Calculations on Sn2PbCdS4 (space group P4/mmm) with PET-MAD-S 1.6 (machine-learned potential) (remark: doubtful: the cell and its end members may not have kept one structure) yield an energy of mixing from Sn3CdS4 and Pb3CdS4 in the Pm-3m structure of 4.211 meV/atom.